HfTeH₂ (R3m)
functional: PBEsol
bulk modulus K: 101 GPa